Calculated properties

1. ThCr2Si2-type HoFe2Si2, (100) slab, 3.9 Å slab: PBEsol+DMFT (remark: 4f levels left out) computed band gap 0.00 eV
2. MgSc5Ir4 (space group P4/mmm): DFT-PBEsol lowest optical phonon at the zone centre (negative if imaginary) 42.10 cm⁻¹
3. tetragonal silver thioarsenate (Ag3AsS4) (space group I-42m), (100) slab, 14.1 Å slab: optPBE-vdW computed smallest direct gap 1.022 eV
4. rhombohedral Ag4Mn3Te8 (space group R-3m), Al replacing Mn, on 1 of 6 sublattice sites: DFT (LDA) (remark: doubtful: it includes the strain energy of another functional's geometry) substitution energy -0.85 eV
5. cubic VCrIrSi (space group F-43m): DFT-r2SCAN density of states within about 0.2 eV of the Fermi level 0.314 states/eV per atom, mean Fermi velocity 2.402 10⁵ m/s
6. V2MoNi (space group P4/mmm): DFT-r2SCAN volume 13.1 Å³ per atom
7. tetragonal TaRuPt2 (space group P4/mmm), Mo replacing Ta, on 1 of 8 sublattice sites: MACE-MPA-0 (machine-learned potential) substitution energy 1.88 eV
8. tetragonal MnFe6Pt3Ni4 (space group P4mm): vdW-DF-C09 formation energy -0.06 eV per atom
9. anticotunnite magnesium silicide, (010) slab, 6.3 Å slab: DFT (LDA) (remark: doubtful: it includes the strain energy of another functional's geometry) surface energy 1.07 J/m²
10. tetragonal BeCN2 (space group I-4m2), (100) slab, 8.9 Å slab: DFT-HSE06 electron affinity 1.48 eV
11. monoclinic HfZrSn2S8 (space group C2/m): optB88-vdW (remark: doubtful: the gap is so narrow that the bands may be inverted) hole mass (harmonic mean over directions) 0.697 m_e
12. trigonal SnPt3S8 (space group P-3m1): r2SCAN+D3(BJ)-ATM+SOC formation energy -0.55 eV per atom
13. rhombohedral InAu2Sb (space group R-3m): PET-OMAD-S (machine-learned potential) formation energy -0.04 eV per atom
14. orthorhombic FrNa2P (space group Pmmn), neutral interstitial Na, pure-element reservoirs, 32-atom supercell: r2SCAN+D4 formation energy 1.26 eV
15. tetragonal Sr2Ni4AlGe3 (space group P-4m2): mBEEF density of states within about 0.4 eV of the Fermi level 0.649 states/eV per atom
16. hexagonal barium disilicide (BaSi2) (space group P6/mmm), Au replacing Si, with 6.25% gold: DFT-r2SCAN lattice constant a 4.172 Å, lattice constant c 5.079 Å, mean distance from the doped site to its 3 nearest neighbours 2.421 Å, change in volume per atom 1.730 %